Relaxed structures from a DFT study of the gas-phase abstraction Sn(N(CH3)2)4 + OH → Sn(CH3NCH2)(N(CH3)2)3 + H2O

They can include metastable forms and fragments. Learned potentials proposed many of the starting structures.

The reactants' complex (8 C, 25 H, 4 N, 1 O and 1 Sn atoms, doublet), relaxed in ωB97X-D3(BJ):
39
pbc="F F F"
Sn -0.053 0.39 0.287
C -1.633 -0.683 -2.655
H -1.669 -1.557 -1.992
H -2.657 -0.426 -2.988
H -1.048 -0.919 -3.565
N -1.06 0.432 -1.955
C -0.818 1.586 -2.775
H -1.744 1.89 -3.3
H -0.069 1.342 -3.553
H -0.463 2.417 -2.154
C -0.123 0.992 3.232
H -1.048 1.481 2.885
H 0.343 1.663 3.981
H -0.422 0.068 3.774
N 0.774 0.734 2.126
C 1.971 0.038 2.545
H 2.577 0.664 3.23
H 2.595 -0.21 1.673
H 1.753 -0.909 3.084
C 1.7 -0.878 -1.833
H 1.527 -0.419 -2.831
H 0.951 -1.673 -1.691
H 2.695 -1.364 -1.876
N 1.643 0.069 -0.746
C 2.602 1.146 -0.855
H 3.638 0.752 -0.881
H 2.525 1.816 0.016
H 2.463 1.76 -1.771
C -2.631 -1.042 0.604
H -2.93 -0.723 1.625
H -2.965 -0.257 -0.093
H -3.197 -1.965 0.371
N -1.204 -1.268 0.468
C -0.702 -2.234 1.43
H -0.881 -1.944 2.486
H -1.183 -3.218 1.272
H 0.384 -2.374 1.303
O -0.983 2.139 0.199
H -0.659 2.686 0.924
